aqueous-phase Si–Si bond scission by water (aided by H3PO4) in the SiH(SiH3)2-SiH3 cluster model of Si, 3 extra explicit H2O, [etchant] = 1 M, associative pathway / r2SCAN-D4/SMD//B3LYP-D4 (remark: this method missed its lab check; in ωB97M-V/SMD it lies below a neighboring minimum, so is no barrier from that side) / Gibbs energy of the first transition state relative to the separated reactants (Si-O forms and 2 H transfers, 25 °C): 129.2 kJ/mol
a-Al2O3 (7.2 OH/nm²), N atom (bonded to 2 C, and to Al of the surface) of intact adsorbed imidazole, 0.90 nm⁻² coverage / r2SCAN ΔSCF on r2SCAN+rVV10 geometries (remark: not checked against measurements; one small patch, and a learned potential made the glass; the surface is metastable, as it has a lower form) / core-level N 1s binding-energy shift (relative to N bonded to 2 C in gaseous imidazole): 1.15 eV / initial-state part of the N 1s shift (relative to N bonded to 2 C in gaseous imidazole): 2.17 eV / final-state (screening) part of the N 1s shift (relative to N bonded to 2 C in gaseous imidazole): -1.02 eV
a-In–Ga–Zn–O with cation ratio In:Ga:Zn = 4:2:3, Zn atom (bonded to 4 O at 1.87 to 2.35 Å), defect-free quenched configuration #6 / HSE06 on r2SCAN geometries (remark: such values missed their lab check; a learned potential made the glass; the sign means little, as η is near 1) / quadrupole coupling C_Q of ⁶⁷Zn: -35.3 MHz
rock-salt TaC, scandium atom occupying a tantalum lattice site / RPBE (remark: not checked against measurements) / isotropic principal value of the elastic dipole (positive if it expands the crystal): 2.6 eV